First-principles data

[r²SCAN] Li2IrAgH6 [P-3m1, trigonal]: ab-plane effective electron mass = 0.46 mₑ, effective electron mass in the c direction = 0.60 mₑ